Computed values

Q: What does transition-state theory on HSE06-D3(BJ)//r2SCAN+rVV10 give for tetrakis(dimethylamido)hafnium adsorbed on methylated amorphous SiO2 as a model for SiOCH, with 2.8 Si–CH3 nm⁻² and 1.4 OH nm⁻² (lateral cell area 1.45 nm², under 10 Pa of gas) (remark: not checked against measurements; one patch of a glass that a learned potential made; the slab may have a lower form)?
A: The log10 of the equilibrium fractional coverage by the intact molecule at 250 °C, ignoring reactions is -7.8.